When the reaction O-H* + HfCl4 → O-HfCl3* + HCl (first ligand exchange) on Si0.5Ge0.5(100), with OH on each dimer's Si and H on its Ge, on alternate sides of the row (1.22 nm² surface cell) is calculated with RPBE//r2SCAN+rVV10 (remark: r2SCAN+rVV10 missed its lab check on barriers; one random arrangement of the alloy), the activation energy from the adsorbed state is 0.64 eV, the apparent activation energy (TS relative to the separated reactants) is 0.68 eV, the Eb,rev referenced to the adsorbed products is 0.59 eV and the effective energy barrier including the desorption step (largest climb from any state to any later state) is 0.68 eV.